DFT results

Within r²SCAN+SOC, orthorhombic Zr2Cu4Si3Ge [Amm2] is found to have a formation energy referenced to the I4/mmm phases of ZrCu2Si2 and ZrCu2Ge2 of 2.371 meV per atom.
Within DFT (LDA), cubic LiHfIrSi [F-43m] is found to have a cell volume per atom of 14.1 A^3/atom.